According to HSE06 hybrid DFT, O vacancy with added F near the amorphous HfO2/amorphous SiO2 interface (model 2) (0.3 Å deep in a-HfO2, measured from interface 1) (remark: one site in one model; a lower structure may be missing; not checked against measurements) has a binding energy (positive if bound) relative to interstitial F 5.5 Å into the amorphous SiO2 (Fermi level at the VBM of amorphous HfO2) of 1.77 eV and a binding energy (positive if bound) relative to interstitial F 5.5 Å into the amorphous SiO2 (Fermi level at mid-gap of amorphous HfO2) of 3.02 eV.
At the r²SCAN ΔSCF on r²SCAN+rVV10 geometries level, a Cl atom (bonded to Hf; 2.3 Å above the adsorbate-free surface's top heavy atom; one of 3 alike) of intact adsorbed HfCl4 on α-quartz SiO2(10-10) with 7.6 vicinal OH/nm² (coverage = 0.76/nm2) (remark: not checked against measurements) shows a core-level Cl 2p3/2 binding-energy shift (relative to Cl bonded to Hf in gaseous HfCl4) of -1.17 eV, an initial-state part of the Cl 2p3/2 shift (relative to Cl bonded to Hf in gaseous HfCl4) of -0.44 eV and a final-state (screening) part of the Cl 2p3/2 shift (relative to Cl bonded to Hf in gaseous HfCl4) of -0.73 eV.
According to RPBE, Mn segregated to the coincidence interface between Ru(0001) and TiN(001) (Γ = 1/1.01 atoms/nm², 16:11 interface supercell, twisted by 4.3°, TiN lattice strained 3.1% and -0.2%) (remark: the same calculation in r2SCAN missed its lab check; an idealized interface, with no sites tried inside the TiN) has a Rice-Wang change in the work of separation per solute atom (negative if embrittling) (solute on the TiN fracture surface) of 2.50 eV.
According to r2SCAN meta-GGA, an O atom (bonded to 3 In and 1 Ga; 2.98 Å from the defect) at interstitial H (charge +1; as a hydroxyl; nearest metals In at 2.4 Å, In at 2.6 Å, In at 2.7 Å, In at 2.8 Å and In at 3.1 Å) in non-crystalline In–Ga–Zn oxide with [In]:[Ga]:[Zn] = 10:1:1 (remark: not checked against measurements; a learned potential made the glass; without the cell's charged background, about 0.2 eV higher per unit of positive charge; with the core hole its sign may differ) has an initial-state O 1s binding-energy shift (relative to its element's mean in the defect-free film) of 0.55 eV and an initial-state O 1s binding-energy shift (relative to the same atom without the defect) of 0.18 eV.
According to r²SCAN with a full core hole, an O atom (neighbours Ga at 1.85 Å (which has 4 O), In at 2.12 Å (5 O), In at 2.25 Å (6 O)) in non-crystalline In–Ga–Zn oxide with [In]:[Ga]:[Zn] = 3:2:1 (no defects, quench #8, broadening = 1 eV, energy calibrated to expt. ZnO peak) (remark: not checked against measurements; a learned potential made the glass) has a peak cross-section of the O K-edge absorption (1st of 3 peaks) of 1.01 Mb, a peak cross-section of the O K-edge absorption (2nd of 3 peaks) of 0.81 Mb and a peak cross-section of the O K-edge absorption (3rd of 3 peaks) of 0.37 Mb.
At the harmonic transition-state theory on rev-vdW-DF2 level, the surface reaction CF2C(O)CC(CF)O* → CC(O)CC(CF2)O* + F* over η2-CuAl(001) (Al/Cu termination, b < c < a setting) (remark: this method missed its lab check on barriers; no saddle, as the path falls straight to the products) shows a log10 of the forward rate constant in s⁻¹ (200 °C) of 12.2, a log10 of the forward rate constant in s⁻¹ (300 °C) of 12.2, a log10 of the forward rate constant in s⁻¹ (400 °C) of 12.2 and a log10 of the backward rate constant in s⁻¹ (300 °C, per site at unit coverages) of -8.9.
At the RPBE on rescaled r²SCAN geometries level, a suspended (010)-oriented film, 1.73 nm in thickness, of Si2Zr in Cmcm (11 atomic layers thick, terminated on each side by Si 2.14 Å above the next Zr plane before relaxation, current in the [100] direction at 300 K) (remark: not checked against measurements) shows a ballistic conductance per width (Fermi level shifted by -0.2 eV) of 13.2 G₀/nm, a ballistic conductance per width (Fermi level shifted by -0.1 eV) of 12.4 G₀/nm, a ballistic conductance per width (Fermi level shifted by +0.1 eV) of 11.8 G₀/nm and a ballistic conductance per width (Fermi level shifted by +0.2 eV) of 11.7 G₀/nm.
At the PBE0-D3(BJ)/SMD//B3LYP-D4 level, aqueous-phase B–O bond scission by OH⁻ in the borosilicate glass model cluster [BF3-OSiH3]⁻ (extra explicit H2O: 3, etchant: 1 mol/L, pathway: direct, no adduct) (remark: this method missed its lab check; continuum solvation is poor at so high a charge) shows a Gibbs energy barrier at 25 °C (largest rise from the reactants or any minimum reached first) of 198.0 kJ/mol and a log10 of the Eyring rate per bond in s⁻¹ (25 °C, 1 mol/L of etchant) of -21.9.
According to optB88-vdW on rev-vdW-DF2 geometries, an ordered monolayer of the carboxylic acid C12H25NO2 (R-COOH → RCOO* + ½ H2, R = 11-aminoundecyl) on clean Mo(110) (4.09 molecules/nm², 2 per cell) (remark: not checked against measurements; a carboxylate has bent over, and binds through its carbon too) has a reaction energy per molecule (from the uncoated surface and the gas, negative if favourable) of -3.67 eV.
At the PBEsol ΔSCF on r²SCAN geometries level, Cd on In's site next to a vacancy of P in zinc-blende InP in F-43m (charge 0, atom: Cd with 3 P at 2.49 Å, part of the defect) (remark: such values missed their lab check, which had only other elements; one k-point can split like atoms by about 0.3 eV) shows a core-level Cd 3d binding-energy shift (relative to Cd on In's site at charge -1) of 0.70 eV.
According to ωB97M-V/SMD//B3LYP-D4, HF-induced splitting of ScF2(H2O)-NHSc(OH)2(H2O) (ScN model cluster) at its Sc–N bond under aqueous conditions (plus 3 explicit H2O, etchant conc. 1 M, route beginning with attachment of the incoming group to the metal) (remark: this method missed its lab check; the metal has fewer neighbors than in many solids, so may react far more easily than its film; the metal may hold too few waters; ωB97M-V's barriers on metals are below measured ones; forms with a further bridge, which can be much lower, were left out) has a gas-phase electronic part of the Gibbs energy barrier at 25 °C of 67.7 kJ/mol, a continuum solvation part of the Gibbs energy barrier at 25 °C of -16.7 kJ/mol, a zero-point part of the Gibbs energy barrier at 25 °C of -1.5 kJ/mol, a thermal enthalpy part of the Gibbs energy barrier at 25 °C of -4.9 kJ/mol and an entropic (-TΔS) part of the Gibbs energy barrier at 25 °C of 9.8 kJ/mol.
At the rev-vdW-DF2 level, the reaction Al(CH3)2(Cp)* → Al(CH3)(Cp)* + CH3* on Al-terminated D023-ZrAl3(110) (remark: this method missed its lab check; the saddle has no imaginary mode on a rigid slab) shows an activation barrier from the adsorbed reactant of 0.00 eV and an energy of the transition state relative to the gas-phase reactant of -1.44 eV.
According to r2SCAN meta-GGA, non-polar orthorhombic (Pbcn) HfO2 with Y on 9.38% of the cation sites and V on 9.38% of the cation sites (stress-free, one quasi-random Hf26Y3V3O64 cell) (remark: not checked against measurements) has a shortest edge of the pseudocubic cell of 4.907 Å, a middle edge of the pseudocubic cell of 5.202 Å and a longest edge of the pseudocubic cell of 5.723 Å.
At the r2SCAN meta-GGA level, GaAlAs2:Be (P-4m2, [Be] = 6.8×10²⁰ cm⁻³, 6.25% of Ga sites) (non-SOC calculation, ordered alloy host at its undoped r2SCAN lattice constants, periodic neutral impurity array) (remark: the same calculation in HSE06 missed its lab check) shows a rise of the absorption edge (undoped host with as many holes in rigid bands) of 0.266 eV, an optical effective mass (undoped host with as many holes in rigid bands) of 0.484 m_e and a unscreened plasma energy (undoped host with as many holes in rigid bands) of 1.40 eV.
According to r²SCAN molecular dynamics, the recoil ejection of H from the surface of initially clean asymmetric-dimer Ge(100)-p(2×2) with HF added to a coverage of 3.1 × 10¹⁴ cm⁻² (H atom 0.12 Å below the topmost atom, with 1 H-Ge bond to the surface, 3.308 eV recoil along the outward surface normal, 1.28 nm² cell, 0 K, single trajectory) has a greatest force pulling the H back of 2.78 eV/Å, a rise of the H at the greatest force of 0.53 Å, an angle of its flight from the normal (as the H comes clear) of 28 degrees, a kinetic energy of its lateral motion (as the H comes clear) of 0.05 eV, a kinetic energy of the slab (as the H comes clear) of 0.03 eV and a largest displacement in the slab (as the H comes clear) of 0.04 Å.
According to ωB97M-V//ωB97X-D3(BJ), the gas-phase dissociation Co(vtms)(CO)2(NO)⁻ → Co(CO)2(NO)⁻ + SiMe3(vinyl) (vtms: vinyltrimethylsilane) (remark: not checked against measurements; spin-contaminated) has a dissociation energy at 0 K of 0.56 eV.
At the DD-PBE0 on HSE06 geometries level, a pair made of a substitutional Si impurity at the Al site and a substitutional C impurity at the O site (Si_Al–C_O) in alpha-Al2O3 (charge 0, spin 1/2, about C1 symmetry, nucleus: Al with 5 O at 1.87 to 2.05 Å and 1 C at 2.04 Å, 2.04 Å from the atom with the most spin) shows a quadrupole coupling eQVzz/h of ²⁷Al of -6.17 MHz and a net spin on the atom (in its Voronoi cell) of 0.038 electrons.
At the ωB97M-V/SMD//B3LYP-D4 level, the reaction HOCl + Ge(OH)(GeH3)3 → HCl + Ge(OH)(GeH3)2(OGeH3) in aqueous solution (pure water as a continuum only, non-dissociated solutes at 1 mol/L) (remark: checked against only a few measurements) shows a Gibbs energy of reaction at 25 °C of -279.0 kJ/mol and an electronic energy of reaction of -282.9 kJ/mol.
According to r2SCAN meta-GGA, interstitial Ag in amorphous La2Si2O7 (for q = 0, averaged over cells with only the lowest-energy site of each counted) (remark: this method missed its lab check; a learned potential made the glass) has a distance from Ag to its nearest atom of 2.35 Å.
According to DD-r²SCAN, a pair made of an In vacancy and a substitutional Zn impurity at the In site (V_In–Zn_In) in bixbyite In2O3 (6-fold O-coordinated In site (mean distance 2.18 Å) and 6-fold O-coordinated In site (mean distance 2.19 Å), total magnetic moment 4 μB for q = +2 and 3 μB for q = +1) (remark: the same atoms are lower as another defect; the spin is unsure; such values missed their lab check) has a vertical emission energy if radiative (electron capture at charge +2) of 1.36 eV.
According to r²SCAN+rVV10, Br-terminated Si(100)-(2×1), one Br per dimer atom, after substituting F for 0.8 Br per nm² (1.18 nm² supercell) (remark: this method missed its lab check on level shifts) has a shift of the vacuum level from the unmodified surface (against the potential deep in the slab) of 0.07 eV.
At the r2SCAN meta-GGA level, an unsupported nanowire of diameter 0.44 nm with its axis along [100], made of CTa in Fm-3m (wire stoichiometry Ta3C3, 6-atom 1D unit cell, alternative spin state, summed moment 0.08 μB/cell, max. local moment 0.04 μB) (remark: not checked against measurements; very sensitive to the Fermi level; another spin state competes) shows a ballistic conductance per cross-sectional area (300 K, current along the wire) of 0.634 ×10¹⁵ S/m².
At the r²SCAN+rVV10 level, the ligand transfer F* + HI → I* + HF, which hands I to a top In atom (originally bonded to 6 F) on (01-12) facet of InF3 (1.17 nm² supercell) (remark: this method missed its lab check on barriers; a more strongly bound state lies off this path) shows an overall barrier (largest rise from any state to a later one, desorption included) of 0.55 eV.
According to PBEsol on HSE06 geometries, a substitutional Co impurity at the B site (Co_B) in zincblende BN (charge +1, spin 1/2, about Cs symmetry, nucleus: B with 4 N at 1.55 to 1.56 Å, 2.65 Å from the atom with the most spin, mean of 2 alike) has an isotropic ¹¹B hyperfine coupling a of 5.09 MHz, an axial ¹¹B hyperfine coupling b (A∥ = a + 2b) of 1.26 MHz, a quadrupole coupling eQVzz/h of ¹¹B of 0.33 MHz and a net spin on the atom (in its Voronoi cell) of 0.007 electrons.